Simulation summary

crystal, symmetry, case, method, remark, ΔEf [eV]
Ta7Mo, R-3m, "neutral Ta vacancy (next to 3 Mo and 11 Ta), 32-atom cell, Mo-rich", r²SCAN, -, 4.02
TaMo3Se4Te4, "Cm, no. 8", "neutral Te-on-Mo antisite defect (Te_Mo) (site 3 of 3), 24-atom supercell, elemental reference states", HSE06, doubtful: it includes the strain energy of another functional's geometry, 3.64
Ti6PdIn, "Pm-3, no. 200", "neutral Pd vacancy (V_Pd), 32-atom supercell, elemental reference states", r2SCAN+SOC, -, 4.37
Mg5Cd3S8, "P-4, no. 81", "neutral Mg-on-Cd antisite defect (Mg_Cd) (site 2 of 2), 32-atom supercell, elemental reference states", PET-OMat-S (machine-learned potential), -, -1.53
Sn3Si2, "Cm, no. 8", "neutral Sn vacancy (V_Sn) (site 5 of 6), supercell of 30 atoms, under silicon-rich conditions", SevenNet-l3i5 (machine-learned potential), -, 0.75
TaFePt14, "P4/mmm, no. 123", "neutral C interstitial defect (C_i), 32-atom supercell, elemental reference states", r²SCAN, doubtful, 1.71
Mo2Ir3Rh3, "P-6m2, no. 187", "neutral Mo-on-Ir antisite defect (Mo_Ir), 24-atom supercell, elemental reference states", GGA-PBEsol, -, 0.21
MgHgZn3Te5, "Cm, no. 8", "neutral Mg-on-Zn antisite defect (Mg_Zn) (site 3 of 3), 30-atom supercell, elemental reference states", HSE06, doubtful: it includes the strain energy of another functional's geometry, -0.80
Hf3RhCoCuAl3, "P-6, no. 174", "neutral Hf vacancy (V_Hf), 27-atom supercell, elemental reference states", r2SCAN+rVV10, doubtful: it includes the strain energy of another functional's geometry, 3.89
Hf2TiS6, -, "neutral S-on-Hf antisite defect (S_Hf) in a sheet, 36-atom supercell, elemental reference states", r²SCAN, -, 6.80
BiTeO4, Cc, "neutral Bi-on-Te antisite (6-fold site), 24-atom cell, from the pure elements", LAK, doubtful: it includes the strain energy of another functional's geometry, 3.18
Y2PtAl6Ge4, "R-3m, no. 166", "neutral Ge-on-Al antisite defect (Ge_Al) (next to 3 Ge and 1 Pt), 52-atom supercell, elemental reference states", HSE06, doubtful: it includes the strain energy of another functional's geometry, 1.41